Zn5Se2Te3 in I-4m2 was studied in PET-OMAD-S (machine-learned potential), where its heat of formation equals -0.49 eV/atom.

Hf2ZrTiN4 in Pmmm was studied in DFT-HSE06, where its heat of formation equals -1.77 eV/atom.

Within vdW-DF2, GeBi2SeTe3 in R3m is found to have a heat of formation of -0.22 eV/atom.

Within DFT-PBEsol, ScZrCu6 in P4/mmm is found to have a heat of formation of 0.05 eV/atom.